Computed values

Na2MnCr2O6 (Cmcm)
functional: r²SCAN+U
volumetric mass density: 4.15 g/cm3
energy relative to competing phases: 6 meV/atom

NdZnIn intermetallic (No. 194)
functional: r²SCAN
cell volume per atom: 24.5 Å3/atom

Pd$_2$Al$_5$ intermetallic (No. 15)
functional: r²SCAN
bulk modulus B: 124 GPa

PbZn15Si8O32 (P1)
functional: DD-r²SCANH with spin-orbit coupling
computed E$_{gap}$: 5.15 eV